PtSn (space group P213), on the lattice of RhSn / HSE06 / mean density of states in a window of roughly ±0.4 eV centred on E_F: 0.291 states/eV per atom